## amorphous SiO2 with 4.1 OH per nm², carrying the product of Mo(CO)6 → Mo(CO)5* + CO, reaction Mo(CO)5* + H2 → Mo(CO)4(H2)* + CO, 1.45 nm² cell, gas at 10 Pa
transition-state theory on optB88-vdW//r2SCAN+rVV10 results
remark: not checked against measurements; a higher saddle may lie on the way; an unconfirmed saddle; from a constrained structure, not a true saddle; one patch of a glass that a learned potential made; the slab has a lower form
log10 of net reaction events per site per second at 150 °C, disregarding competing reactions: -10.3
log10 of net reaction events per site per second at 250 °C, disregarding competing reactions: -7.6
log10 of net reaction events per site per second at 350 °C, disregarding competing reactions: -5.8
log10 of net reaction events per site per second at 450 °C, disregarding competing reactions: -4.5